Calculated properties

The etch step (*Ge)(*Si)SiF2 + HF(g) → (*Si)SiF3 + *GeH (HF breaking the Si-Ge back bond; once the site has reacted with 1 F2; Ge in place of one of the site's Si neighbours) on Si(100)-(2×1) slab fully F-capped at the dimers, one F per dimer atom (1.18 nm² surface cell) was studied in r2SCAN+rVV10, where its interatomic Si-F distance in the activated complex (bond made by the reaction) equals 1.81 Å, its interatomic Ge-H distance in the activated complex (bond made by the reaction) equals 1.89 Å, its r(F-H) at the TS, bond broken equals 1.09 Å, its r(Si-Ge) at the TS, bond broken equals 2.87 Å and its lower bound on the imaginary frequency of the transition state equals 563 cm-1.
The etch step (*O)2Si(CH3)2 + HF(g) → (*O)SiF(CH3)2 + *OH (HF breaking the Si-O back bond) on amorphous SiO2 with a surface Si-CH3 density of 4.1 nm⁻² (central Si with r(Si–O) = 1.64, 1.65 Å and r(Si–C) = 1.84, 1.85 Å before reaction, scissile bond 1.65 Å, A_cell = 1.45 nm²) was studied in r2SCAN+rVV10 (remark: one patch of a glass that a learned potential made; one site of one small amorphous model), where its Si-F distance at the transition state (a bond that the reaction forms) equals 2.02 Å, its O-H distance at the transition state (a bond that the reaction forms) equals 1.10 Å, its scissile F–H bond length in the transition structure equals 1.26 Å, its scissile Si–O bond length in the transition structure equals 1.85 Å and its lower bound on the imaginary frequency of the transition state equals 461 cm-1.